Simulation summary

We ran PBEsol+SOC on Fe₃RhCo₂(110) (space group P4/mmm) (4.0 Å film) and found that its density of states within about 0.2 eV of the Fermi energy is 0.792 states/eV per atom, its largest local spin magnetic moment μ_spin is 2.972 Bohr magnetons and its largest absolute orbital contribution to an atom's magnetic moment is 0.082 Bohr magnetons. When Ni₆GeTe₂(100) (space group I4mm) (3.7 Å film) is calculated with HSEsol, the density of states within about 0.2 eV of the Fermi energy is 0.417 states/eV per atom. When WPtCu(100) (space group P4/nmm) (4.1 Å film) is calculated with vdW-DF, the density of states within about 0.2 eV of the Fermi energy is 0.784 states/eV per atom. We ran r2SCAN meta-GGA on CoNiSi(001) (space group Pnma) (10.5 Å film) and found that its density of states within about 0.2 eV of the Fermi energy is 0.890 states/eV per atom. When the (11-20) surface of PtPd3 (space group P-6m2) (6.8 Å film) is calculated with DFT (PBEsol), the density of states within about 0.2 eV of the Fermi energy is 1.972 states/eV per atom. When IrPtSi(110) (space group F-43m) (11.9 Å film) is calculated with HISS+SOC, the density of states within about 0.2 eV of the Fermi energy is 0.282 states/eV per atom. When Sc₅PtIn₄ (space group P4/mmm) is calculated with HSE06 hybrid DFT, the density of states within about 0.2 eV of the Fermi energy is 0.513 states/eV per atom. When the (10-10) surface of HfTaN2 (space group P-3m1) (5.2 Å film) is calculated with HSE12s, the density of states within about 0.2 eV of the Fermi energy is 0.256 states/eV per atom. When TiCuAl₂(11-20) (space group R-3m) (7.1 Å film) is calculated with HSE06 hybrid DFT, the density of states within about 0.2 eV of the Fermi energy is 0.509 states/eV per atom. When Ru₄Rh(10-10) (space group P-3m1) (9.3 Å film) is calculated with DFT (PBEsol), the density of states within about 0.2 eV of the Fermi energy is 1.320 states/eV per atom. We ran HSEsol on the (001) surface of LaGa3 (space group C2/m) (6.9 Å film) and found that its density of states within about 0.2 eV of the Fermi energy is 0.552 states/eV per atom. When V₃Mo(110) (space group Fm-3m) (4.2 Å film) is calculated with r2SCAN+SOC, the density of states within about 0.2 eV of the Fermi energy is 1.579 states/eV per atom. When a (001) slab of VW (about 9 Å thick ({110} on the underlying cubic axes), with Hf for the outermost V) is calculated with DFT (PBEsol), the density of states within about 0.2 eV of the Fermi energy is 1.001 states/eV per atom. When TaWS₃Te (space group Cm) is calculated with mBEEF, the density of states within about 0.2 eV of the Fermi energy is 0.491 states/eV per atom. We ran HSE03 on ScZrRuFe (space group F-43m) and found that its density of states within about 0.2 eV of the Fermi energy is 0.392 states/eV per atom and its mean magnitude of the group velocity on the Fermi surface is 7.042 10⁵ m/s. We ran DFT (PBEsol) on the (100) surface of Zr4IrGa (space group I422) (9.9 Å film) and found that its density of states within about 0.2 eV of the Fermi energy is 1.102 states/eV per atom.